DFT results

Calculations on L12 Ni₃Ge with MS2 yield a mean Fermi velocity ⟨v_F⟩ of 1.778 10⁵ m/s.
With rSCAN, we obtain for trigonal Nb₂Mo (P3̄m1) (remark: doubtful) a mean Fermi velocity ⟨v_F⟩ of 5.728 10⁵ m/s.
Calculations on B2 ZrRu (Pm-3m) (at 8 GPa) with PBE (remark: doubtful) yield a mean Fermi velocity ⟨v_F⟩ of 6.761 10⁵ m/s.
With r²SCAN, we obtain for Li2ScTa (Pmm2) (+0.75% uniaxial strain along [100]) a mean Fermi velocity ⟨v_F⟩ of 3.568 10⁵ m/s.
With PBE, we obtain for α-titanium (+1.5% strain along the [11̄00] axis, no transverse cell relaxation) (remark: doubtful) a mean Fermi velocity ⟨v_F⟩ of 2.509 10⁵ m/s.
With r²SCAN, we obtain for cubic MoZn₃ (Pm3̄m) (remark: doubtful) a mean Fermi velocity ⟨v_F⟩ of 5.145 10⁵ m/s.
Calculations on CuTi (Cmcm) with PBEsol (remark: doubtful) yield a mean Fermi velocity ⟨v_F⟩ of 2.483 10⁵ m/s.
Calculations on fcc tin with PBEsol (remark: doubtful) yield a mean Fermi velocity ⟨v_F⟩ of 14.81 10⁵ m/s.